Simulation summary

Formula, Symmetry, Method, Result
TlUO2(HSeO3)(SeO3), P21/c, r2SCAN meta-GGA, conduction-band density-of-states effective mass 47 m0; CB effective density of states at room temperature 8e+21 cm⁻³; energy separation between the two lowest conduction bands 0.00 eV; hole eff. mass 5.5 m0; hole DOS effective mass 11 m0; NV (300 K) 9e+20 cm⁻³
KNa3Al4Si4O16, "P63, no. 173", r2SCAN meta-GGA, abs(CQ) for Na 2.36 MHz; highest nuclear quadrupole resonance frequency of sodium 1.18 MHz
V4O5F7, "P1, no. 1", r²SCAN+U, spacing between the uppermost valence band and the next one of like spin 0.06 eV
W5Mo7, "C2/m, no. 12", r2SCAN meta-GGA, intraband plasma frequency 7.28 eV; rms Fermi velocity ⟨v_F²⟩^(1/2) 8.24 ×10⁵ m/s; electrical resistivity times electron MFP 8.19 ×10⁻¹⁶ Ω m²; lowest Drude plasma frequency 7.18 eV; largest principal value of ωp 7.37 eV; best-axis ρλ 7.95 ×10⁻¹⁶ Ω m²
CsHgScSe3, "Cmcm, no. 63", r²SCAN+rVV10, distance to the convex hull 40 meV per atom; atomization energy per atom 3.63 eV atom⁻¹; mass density 5.86 g/cm³; heat of formation with spin-orbit effects included -1.330 eV atom⁻¹
Cs3CuCl5, "I422, no. 97", r²SCAN+U+rVV10, volume 33.3 Å3/atom
Zr6Rh5Zn, "Immm, no. 71", r2SCAN meta-GGA, unscreened free-carrier plasma energy ħω_p 3.37 eV; minimum unscreened ħω_p over polarizations 2.74 eV; lowest volume plasmon energy Ep 12.56 eV; −Re(ε)/Im(ε) at a wavelength of 633 nm 0.35; fraction of incident sunlight absorbed by an opaque specimen 39 %; fraction of daylight transmitted by a 10-nm-thick film 35 %
C22H26Br2CuN2O4, "P-1, no. 2", r²SCAN+rVV10, onset of opposite-spin states below the top of the valence band 0.07 eV; energy of the other spin channel's band edge above the conduction band minimum 0.89 eV